First-principles data

Crystal; System; Theory; Remark; Log10 of the net rate per site in s⁻¹, ignoring competing reactions (150 °C); Log10 of the net rate per site in s⁻¹, ignoring competing reactions (250 °C); Log10 of the net rate per site in s⁻¹, ignoring competing reactions (350 °C)
TiN (100), bare; "reaction Mo(CO)6 → Mo(CO)5* + CO* at a full inhibitor layer of trichloro(propyl)silane (bound by Si(nPr)Cl3 → SiC3H7Cl2* + Cl*; 1.7 per nm²), less one molecule per cell,, 1.78 nm² surface unit cell, gas-phase pressure of 10 Pa"; transition-state theory on optB88-vdW//r2SCAN+rVV10; "not checked against measurements; its electronic state is in doubt; the product can fall back, so it assumes a further step that takes 1 s; with estimated vibrations"; -8.8; -9.1; -10.1